* SrCaZrTiO6 [I-4]: LDA (remark: doubtful: the cell and its end members may not have kept one structure) energy of mixing from Sr2ZrTiO6 and Ca2ZrTiO6 in the I4/m structure 1.464 meV/atom